First-principles data

Formula  Case  Method  Remark  Energy of reaction with all species adsorbed separately [eV]
reaction Ru(cymene)* + O* → Ru* + cyclo[C(CH(CH3)2)CH(O)CHC(CH3)CHCH]* on Ru(0001)  cymene: p-cymene  rev-vdW-DF2  this method puts whole depositions too far uphill  1.14